Computed values

Within HSE06, the Ti<sub>Mg</sub> defect in ZnMgSe<sub>2</sub> (space group No. 115) (an ordered alloy) (remark: less sure for a partly filled d or f shell; the host's gap may be too narrow; this method missed its lab check) is found to have a double donor level (2+/+) above E<sub>v</sub> of 0.52 eV, a double donor level (2+/+) below E<sub>c</sub> of 2.43 eV, a donor level (+/0) above E<sub>v</sub> of 1.79 eV and a donor level (+/0) below E<sub>c</sub> of 1.15 eV.
Within r2SCAN+rVV10, Sr<sub>5</sub>Ti<sub>4</sub>O<sub>13</sub> in the Ruddlesden-Popper structure with 1 substitutional Pb on the Sr sublattice per 2-formula-unit cell (stress-free, space group P1, the ideal Ruddlesden-Popper cell's axes a ≤ b) (remark: not checked against measurements; includes local shifts around the defects) is found to have a site-averaged Ti polar displacement δ<sub>a</sub> of 0.001 Å, an average polar displacement of Ti along b of 0.026 Å and a mean polar off-centring of titanium along the c axis of 0.006 Å.
the reaction of Zr(OH)<sub>3</sub>-NHZr(OH)<sub>3</sub> (a model cluster for the oxidized zirconium nitride surface) with H<sub>2</sub>O<sub>2</sub> in water that breaks the Zr–N bond without O–O cleavage (3 further explicit waters, etchant at 1 mol/L, a path on which the metal first binds the new group) was studied in ωB97M-V/C-PCM//B3LYP-D4 (remark: this method missed its lab check; the metal has fewer neighbors than in many solids, so may react far more easily than its film; the metal may hold too few waters; ωB97M-V's barriers on metals are below measured ones; forms with a further bridge, which can be much lower, were left out), where its base-10 logarithm of the per-bond Eyring rate in s⁻¹ at 25 °C and an etchant concentration of 1 mol L⁻¹ equals 1.0.
Within transition-state theory on r2SCAN+rVV10, the etch step H2O2(g) → H2O (near the surface, with no covalent bond to it) + O (on a further Si and a further Si), with the surface's Si-Si parted (the first reaction of H2O2 near the Si-Ge back bond of (*Ge)2(*GeH)SiH) on Si<sub>0.5</sub>Ge<sub>0.5</sub>(100)-(2×1):H (one H per dimer atom) (near the site: one Ge that starts bonded to Si at 2.39, Si at 2.40, Si at 2.44 and Ge at 2.45 Å, 1.22 nm² cell) (remark: this method missed its lab check on barriers; another bond may react more easily; one random arrangement of the alloy) is found to have a log10(r/s⁻¹) for barrier crossing per vacant site from the gas at 1 Torr and 25 °C of -4.8, a log10(r/s⁻¹) for barrier crossing per vacant site from the gas at 1 Torr and 250 °C of -1.9, a log10(r/s⁻¹) for barrier crossing per vacant site from the gas at 1 Torr and 600 °C of -0.1, a log10(k/s⁻¹) for barrier crossing from the adsorbed state at 25 °C of 0.3, a log10(k/s⁻¹) for barrier crossing from the adsorbed state at 250 °C of 5.1 and a log10(k/s⁻¹) for barrier crossing from the adsorbed state at 600 °C of 7.7.
AlH(CH<sub>3</sub>)/Al-terminated Al<sub>3</sub>Ta(110) with an Ta precoverage of 17.9 nm⁻² (1.4 nm² cell) was studied in rev-vdW-DF2 (remark: an adsorbed state may be short-lived), where its net charge of the adsorbed species by Bader analysis equals -0.54 e, its Δφ on adsorption equals -0.08 eV and its ω<sub>max</sub> of the adsorbate (harmonic) equals 3015 cm^-1.
tetragonal (P4mm) PbZr<sub>0.5</sub>Ti<sub>0.5</sub>O<sub>3</sub>(001) sandwiched between short-circuited Pd(001) electrodes (17 cation planes thick, ending in (Zr,Ti)O2, ordered alloy, fcc Pd strained to fit the film, abrupt single-domain model) was studied in PBEsol with a finer k-mesh on r2SCAN+rVV10 geometries (remark: the same calculation in r2SCAN+rVV10 missed its lab check; sensitive to spin; includes any change in the interface's bonding), where its Φ<sub>n</sub>(P away from electrode) − Φ<sub>n</sub>(P toward electrode) equals 1.12 eV.
Within CCSD(T) with a fixed core hole on r2SCAN+rVV10 geometries, an S atom (bonded to 2 O) of gaseous sulfur dioxide (SO2) (isolated molecule) is found to have a S 2p3/2 CLS relative to S coordinated to 2 H in an isolated H<sub>2</sub>S molecule of 4.45 eV.
Within PBEsol, the band of the Si-O stretch of OH bonded to Si (the lower in wavenumber of 2 such; one mode per cell) at the reacting site before the step O-H* + O-SiCl3* → (O)2SiCl2* + HCl (earlier: SiCl4 binds at O-H and loses Cl as HCl) on a-SiO<sub>2</sub> with 4.1 surface OH sites per nm² (1.5 nm² cell) (remark: not checked against measurements; one small patch, and a learned potential made the glass) is found to have an IR intensity per cell with the field normal to the surface of 8.8 km/mol.
Co on Ti's site in anatase TiO2 (space group I41/amd) (charge 0, spin 1/2, about C2v symmetry, nucleus: Ti with 6 O at 1.94 to 1.96 Å, 3.74 Å from the atom with the most spin, mean of 2 alike) was studied in PBEsol on HSE06 geometries (remark: hardly checked against measurements for such a metal; a lower, rearranged state exists), where its ⁴⁷Ti Fermi contact term a<sub>iso</sub> equals -2.44 MHz and its A<sub>dip</sub>(⁴⁷Ti) (A∥ = A<sub>iso</sub> + 2A_dip) equals -0.62 MHz.
Within HSE06, the Bi<sub>C</sub> defect in C (carbon) (space group No. 227) (neutral, 1 unpaired electron) (remark: from a small supercell, whose images affect the defect strongly) is found to have an on-site force constant of Bi along the softest direction of 52.7 eV/Å², a middle eigenvalue of the on-site force-constant matrix of Bi of 56.6 eV/Å² and a maximum principal value of the onsite force-constant tensor Φ<sub>ii</sub> of the bismuth atom of 56.6 eV/Å².
the gas-phase insertion MoOCl3 + SiF2 → MoO(SiClF2)Cl2 was studied in CCSD(T)//ωB97X-D3(BJ) (remark: the same calculation in ωB97M-V missed its lab check on transition metals' reaction enthalpies), where its ΔH of reaction at 298 K equals -167.2 kJ/mol.
A Ga atom (in Cl2Ga; bonded to 2 Cl, and to 2 Ir of the surface) of reacted GaCl3 (split into Cl2Ga (on Ir) and Cl (on Ir)) on Ir(111) with one fcc-bound O atom per four top-layer Ir atoms (2×2 periodicity) (coverage 0.98 per nm²) was studied in r2SCAN on r2SCAN+rVV10 geometries (remark: other products may be lower), where its Q<sub>Bader</sub> of Ga (ground state) equals 1.22 e, its Bader charge of Ga with the core hole (hole charge included) equals 1.26 e and its Bader electrons gained by the adsorbate upon core-hole creation (overestimates the charge transfer) equals 0.92.
the aqueous cleavage of the Si-O bond of SiH2(GeH3)-OH (a cluster model of SiGe) by HF (3 further explicit waters, etchant at 1 mol/L, associative path) was studied in PBE0-D3(BJ)/SMD//B3LYP-D4 (remark: this method missed its lab check), where its reactant-complex free energy at 25 °C, referenced to the free reactants equals 17.0 kJ/mol, its free energy of intermediate 1 (adduct) at 25 °C with respect to the separated reactants equals 55.4 kJ/mol, its Gibbs energy ΔG of the 2nd intermediate (addition complex) relative to the infinitely separated reactants at 25 °C equals 13.1 kJ/mol and its Gibbs free energy of the product complex relative to the separated reactants at 25 °C equals 14.5 kJ/mol.
An ordered monolayer of the carboxylic acid C8H8O2 (R-COOH → RCOO* + H*, R = benzyl, H* on a surface anion) on bare (001) surface of the monoclinic polymorph of HfO<sub>2</sub> was studied in r2SCAN+rVV10 on rev-vdW-DF2 geometries (remark: this kind of calculation missed its lab check; at one density or more, includes a rearrangement of the surface), where its optimal packing density in terms of energy per molecule, comparing 2.53 and 3.79 equals 2.53 molecules/nm².
adsorbed Br atom on the Si-terminated (110) surface of Mo<sub>3</sub>Si carrying 11.8 preadsorbed Si per nm² (1.35 nm² cell) was studied in r2SCAN+rVV10//rev-vdW-DF2 (remark: the same calculation in rev-vdW-DF2 missed its lab check on clean surfaces; the surface itself rearranges), where its adsorption energy ΔE<sub>ads</sub> (exothermic negative) equals -3.17 eV and its change in adsorption energy relative to the clean surface (positive = weaker binding) equals -0.20 eV.
Within RPBE//rev-vdW-DF2, CH<sub>3</sub>CH<sub>2</sub>I(a) → CH<sub>2</sub>CH<sub>2</sub>I(a) + H(a) on Ru(0001) precovered with 1.3 2,4-dimethylpentadienyl/nm² (1.59 nm² cell, dmpd: 2,4-dimethylpentadienyl) (remark: any barrier to entering the layer is left out; the saddle is mainly another motion than the bond's breaking; a reactant or product has no intact minimum; further bonds break past the saddle) is found to have an E<sub>TS</sub> − E(gas-phase reactant) of 0.00 eV.